DFT results

TaSn3S2Se6 [P2/m], two-dimensional (2D) nanosheet, 1-layer by r2SCAN+D3(BJ)+SOC -> heat of formation -0.49 eV per atom
KCl3 [P-1] by r²SCAN -> cell volume per atom 32.2 Å³/atom
Mg2Pd9Au [P4/mmm], neutral point defect Au_{Mg}, vs. pure elements, 24 atoms/cell by r2SCAN+SOC -> ΔE_f 1.47 eV
SnSi4C2Ge3 (100) [Imm2], film 7.0 angstroms in thickness by r²SCAN -> average nearest-neighbour interatomic distance 2.030 Å, film thickness (nucleus to nucleus) 6.087 Å, shortest nearest-neighbor distance 1.776 Å
BaAuGa2, (11-20)-cut slab, thickness t ≈ 9 Å (ordered-cell indices), In substitution at the outermost Ga sites by r²SCAN -> E_vac − E_F 3.53 eV
MgPd2Au5 [Pbam], Ni substituting for Pd, 1 in 8 by HSE -> DOS near E_F (about ±0.4 eV) 0.225 states/eV per atom
Cs2OsZnC6N6 [Fm-3m], Rh substituting for Os, 1 in 4 by r²SCAN -> net magnetic moment of the simulation cell (spin only) 0.999 μ_B, maximum local spin moment 0.612 μ_B
VPt3 [P6_3/mmc] by PBEsol+DMFT -> long-time d-shell moment in the paramagnet (maximum over sites) 0.664 μ_B, maximum instantaneous local moment of a d shell 1.975 μ_B, quasiparticle mass enhancement factor m*/m_b 1.305
BiAlO3, (100) film, about 8 Å thick (on the ordered crystal's own axes), with La for the outermost Bi by HLE17 -> theoretical E_gap 2.52 eV
BaPt4In6 [I-42m], (001) surface, 5.0 Å film by optB88-vdW (remark: doubtful: it includes the strain energy of another functional's geometry) -> surface energy 1.05 J m-2
MgRh3In2 (10-10) [P-3m1], film 7.7 angstroms in thickness by r2SCAN+D3(BJ)-ATM -> DOS near E_F (about ±0.2 eV) 0.413 states/eV per atom
CaLa2Ni2 (100) [Cmmm], film 6.2 angstroms in thickness by DFT-LDA -> DOS near E_F (about ±0.2 eV) 1.115 states/eV per atom
Mg2Co3Ga [R-3m], neutral Co vacancy, 24-atom cell, from the pure elements by r²SCAN -> ΔE_f 1.58 eV
Hf5In3 (110) [P4/mmm], film 8.7 angstroms in thickness by r²SCAN -> E_vac − E_F 3.98 eV
NbMoSi2C4 [P3m1], point defect Al_{Mo}, 1/4 substitution by GGA-PBEsol -> substitution energy E_sub -1.10 eV
TaWSe4 [Pmma], two-dimensional (2D) nanosheet, 1-layer by optB86b-vdW -> DOS near E_F (about ±0.2 eV) 0.521 states/eV per atom
GaB2P2Sb [P3m1] by M08-HX -> theoretical largest spacing between adjacent energy levels near the Fermi level 2.830 eV, theoretical highest occupied to lowest unoccupied eigenvalue gap 2.830 eV
MnCo2Al (110) [Fm-3m], film 6.0 angstroms in thickness by PBEsol+SOC -> surface energy 2.70 J m-2
Fe2AlSi (110) [P4/mmm], film 3.9 angstroms in thickness by DFT-LDA (remark: doubtful: it includes the strain energy of another functional's geometry) -> surface energy 2.72 J m-2
ordered MoS0.25Te1.75 [P1] by r2SCAN+rVV10 -> lattice constant a 3.492 Å, lattice constant b 6.044 Å, cell length c 14.51 Å
Sc6GeSe2S3 [C2/m] by r2SCAN-L -> theoretical E_gap 0.00 eV
V14MoIr [P4/mmm], neutral V vacancy (site 5 of 5), 32-atom cell by GGA-PBEsol -> DOS near E_F (about ±0.4 eV) 1.265 states/eV per atom
Cd4OSe2S [Pc] by BEEF-vdW -> cell volume per atom 25.7 Å³/atom
Sr2GeTe4 [Ama2], point defect I_{Te} (site 3 of 3), 1/16 substitution by r2SCAN+SOC (remark: doubtful: it includes the strain energy of another functional's geometry) -> substitution energy E_sub -0.03 eV